First-principles data

formula & system & functional & remark & E$_{B}$(N 1s) (E$_{F}$ = 0, calibrated to one experimental line) [eV] & E$_{B}$(N 1s) − E$_{B}$(substrate N 1s) [eV] \\
\hline
TiN(111) with a full NH adlayer extending the nitrogen sublattice & surface N atom (bonded to 3 Ti, and to Si of the adsorbate; 0.2 Å above the adsorbate-free surface's top heavy atom) beside the adsorbed product of the step N-H* + SiCl4 → N-SiCl3* + HCl, areal coverage of 1.08 per square nanometer & PBEsol ΔSCF on r2SCAN+rVV10 geometries & its lab check passed, but had no case like this; an idealized termination; the product may have lower forms & 397.03 & -0.40 \\